DFT results

| formula | space group | theory | bulk modulus B [GPa] |
|---|---|---|---|
| BaMn(PO4)F2 | P21/c | r2SCAN+U | 76 |
| BaAgF4 | C2/c | r2SCAN | 31 |
| CaFe3O(PO4)3 | P21/m | r2SCAN+U | 102 |
| Zn2MgO3 | Imm2 | r2SCAN | 141 |
| YSbS3 | P21/m | r2SCAN+rVV10 | 62 |
| Pd5Sr2P2 | P4/mmm | r2SCAN | 101 |
| CuLa3GeS7 | P63 | r2SCAN | 64 |
| AlScCa2Se5 | Cmc21 | r2SCAN | 45 |
| Na3Sb3O6(AsO4)2 | P21/c | r2SCAN | 94 |
| Nb3Te2 | I4/mmm | r2SCAN+rVV10 | 65 |
| GaZn2La8 | C2/m | r2SCAN | 35 |
| CrThB4 | Pbam | r2SCAN | 214 |